Task: estimate the PBEsol+D3 result for orthorhombic Mg₂SnO₄ (magnesium orthostannate) (#55) (remark: doubtful: it includes the strain energy of another functional's geometry).
Answer: E_f -2.4 eV atom⁻¹

Q: What does PBE+D3(BJ) give for a nanosheet of hexagonal SnSSe (#186) (1 layer) (remark: doubtful)?
A: The ionisation energy is 6.3 eV.

Q: What does LAK give for W2Se3Te (C2/m) (remark: doubtful: it includes the strain energy of another functional's geometry)?
A: The E_f is -0.3 eV atom⁻¹.

Q: What does vdW-DF2 give for a neutral Te interstitial in Pt3Se4Te2 (P-3m1) (36-atom cell, from the pure elements) (remark: doubtful: it includes the strain energy of another functional's geometry)?
A: The formation enthalpy is 7.6 eV.

Task: estimate the MACE-MPA-0 (machine-learned potential) result for monoclinic Cu₃Al₂ (#12).
Answer: atomic volume 13 A^3/atom

Q: What does EAM (force field) give for WMo3 (Cmmm)?
A: The atomic volume is 16 A^3/atom.

Task: estimate the HSE result for the (110) chalcopyrite zinc tin arsenide surface (#122) (8.3 Å film).
Answer: calculated Eg (direct) 1.438 eV
Experimentally, bulk ZnSnAs2 (I-42d) has a band gap of 0.7 eV.

Task: estimate the GGA-PBEsol result for the (100) surface of TaSiAs (P4/nmm) (8.7 Å film).
Answer: calculated E_gap 0.0 eV

Q: What does MS2 give for the (101̄0) hexagonal TaV₂Nb₃N₆ surface (#189) (13.0 Å film)?
A: The density of electronic states g(E) within roughly 0.2 eV on either side of the Fermi level is 0.432 states/eV per atom.

Task: estimate the LDA (VWN) result for a nanosheet of hexagonal InGaSe₂ (#186) (1 layer).
Answer: calculated E_gap 1.4 eV

Task: estimate the MACE-MPA-0 (machine-learned potential) result for monoclinic TaAsO₅ (#15) (remark: doubtful: it relaxed to a cell whose proportions differ from the given one's by over 8%).
Answer: elastic Debye temperature θD 344.0 K

Q: What does HSE06@PBE give for a nanosheet of PbFCl-type PbFI (1 layer)?
A: The calculated Eg (direct) is 3.618 eV.

Q: What does GGA-PBE give for the (101̄0) hexagonal MnPdGe surface (#189) (10.0 Å film) (remark: doubtful: it includes the strain energy of another functional's geometry)?
A: The surface formation energy is 1.2 J/m².

Q: What does revPBE+D3(BJ) give for Mg3Sn (Pm-3m) (remark: doubtful: it includes the strain energy of another functional's geometry)?
A: The E_f is -0.1 eV atom⁻¹.

Task: estimate the GGA-PBE result for a vanadium atom occupying a Nb lattice site in orthorhombic Ta₂NbSi₆ (#21) (1 in 4).
Answer: ΔE_sub 0.4 eV

Q: What does MACE-MPA-0+D3(BJ) (machine-learned potential) give for BiSb3Se2Te4 (Pm)?
A: The E_f is -0.2 eV atom⁻¹.